First-principles data

| Crystal | Space group | Method | Remark | Energy of mixing from HgReO3 and HgMnO3 in the Pm-3m structure [meV/atom] |
|---|---|---|---|---|
| Hg2MnReO6 | Fm-3m, #225 | optB88-vdW | not the ground state; doubtful: it includes the strain energy of another functional's geometry | -47.67 |